First-principles data

Calculations on Au$_{2}$Pt (Immm) (on the lattice of Rh2Pt) with HISS (remark: without LO-TO splitting) yield an ω$_{max}$(Γ) of 211 cm-1.
Calculations on Si5C3 (Amm2) (at 4 GPa) with HSE06 yield a calculated band gap E$_{g}$ of 0.0 eV.